Calculated properties

At the HSE06 on r2SCAN geometries level, an O atom (bonded to 1 In, 1 Ga and 1 Zn; 3.21 Å from the defect) at an O vacancy holding one H (charge -1; as H on metal; the missing O was bonded to 1 In and 2 Ga; nearest metals Ga at 1.6 Å, Ga at 1.8 Å, In at 2.3 Å, Zn at 3.2 Å and Zn at 3.2 Å) in underdense amorphous InGaZnO$_{4}$ of density 4.75 g/cm³ (remark: such values missed their lab check; a learned potential made the glass; metals trap two of the electrons, and in HSE06 such forms are almost never as stable as charge +1) shows a ¹⁷O NMR quadrupolar coupling parameter C_Q of 5.50 MHz.
At the transition-state theory on HSE06-D3(BJ)//r2SCAN+rVV10 level, the etch step F2(g) → F (on a further Si and a further Si) + F (on a further Si), with the surface's Si-Si parted (the first reaction of F2 near the Si-Ge back bond of (*Ge)SiF3; once the site has reacted with 2 F2; Ge in place of two of the site's Si neighbours) on Si(100)(2×1)-F, one F atop each dimer atom (1.18 nm² cell) (remark: r2SCAN+rVV10 missed its lab check on barriers; another bond may react more easily; the saddle may be that of another motion) shows a log10(rate/s⁻¹) per free site, from the gas at 1 Torr and 25 °C of 1.4, a log10(rate/s⁻¹) per free site, from the gas at 1 Torr and 250 °C of 2.2 and a log10(rate/s⁻¹) per free site, from the gas at 1 Torr and 600 °C of 2.8.